Pd5SnP (P4/mmm), r2SCAN structure by r2SCAN with spin–orbit coupling + Boltzmann transport with a constant relaxation time (remark: the same calculation in r2SCAN missed its lab check on Hall coefficients for a constant mean free path; the mean Hall coefficient's sign depends on the scattering that is assumed) => ordinary Hall effect (OHE) coefficient in a weak a-axis magnetic field at 295 K (negative for electrons) 2.19 ×10⁻¹⁰ m³/C, low-field ordinary Hall coefficient RH at 295 K for B ∥ c -0.387 ×10⁻¹⁰ m³/C, directionally averaged low-field Hall coefficient R0 at T = 295 K 1.33 ×10⁻¹⁰ m³/C